- Mg6Se5S (space group C2/m): r2SCAN bulk modulus 68 GPa
- Sc₅Sb₄Te (space group I4/m, No. 87): r²SCAN+rVV10 bulk modulus 72 GPa
- Mg₂(O₂)F₅ (space group Cmmm, No. 65): r2SCAN bulk modulus 81 GPa
- CaZrFe₄Si₄ (space group P4/mmm, No. 123): r2SCAN bulk modulus 125 GPa
- Sc₄Co₂CuZn (space group R3̄m, No. 166): r2SCAN bulk modulus 90 GPa
- Hf2MoSn (space group P4/mmm): r2SCAN bulk modulus 144 GPa
- Ba5Sr4Ca3 (space group P-1): r2SCAN bulk modulus 11 GPa
- La₂CoC₄ (space group Ibam, No. 72): r2SCAN bulk modulus 114 GPa